Simulation summary

crystal  symmetry  system  functional  result
SmSbO4  P21/c  -  r²SCANh  volumetric mass density 7.22 g/cm³; E_compound − E_competing phases -65 meV atom⁻¹
YSc4O (yttrium scandium oxide)  Cmcm, orthorhombic  (110)-oriented surface  r²SCAN  γ_surf 1.17 J m-2
TaCo2Al5 intermetallic  I4/mmm, tetragonal  -  r²SCAN  G-modulus 117 GPa; E 283 GPa
LiZn2InS4 (lithium zinc indium sulfide)  I-42m, tetragonal  -  r²SCAN+rVV10  volumetric mass density 3.82 g/cm³; E_compound − E_competing phases 9 meV atom⁻¹; cohesive energy E_c 3.53 eV atom⁻¹
SrAsBr  P4/nmm, tetragonal  -  Meep, on r²SCAN+rVV10  wire-grid polarizer extinction ratio at 248 nm 15.0 dB; wire-grid polarizer transmittance at 248 nm 55 %
Ta4SiC2  Cmcm, orthorhombic  -  r²SCAN  volumetric mass density 13.72 g/cm³; E_compound − E_competing phases 65 meV atom⁻¹; cohesive energy E_c 7.98 eV atom⁻¹; density of states at the Fermi energy 0.30 per eV per atom
Rb2HfS3 (rubidium hafnium sulfide)  Pnma, orthorhombic  (011)-oriented surface  r²SCAN+rVV10  γ_surf 0.37 J m-2
Fe9O10 (iron oxide)  P-1, triclinic  gap: own, wavelength: 700, thickness: 200  r²SCAN+U with independent particles and r²SCAN+U's gap  variation of the optical absorption onset with polarisation 1.16 eV; linear absorption coefficient at a wavelength of 700 nm 11.34 per μm; photovoltaic efficiency limit for an absorber thickness of 200 nm 22.8 %; independent-particle electronic dielectric constant 5.75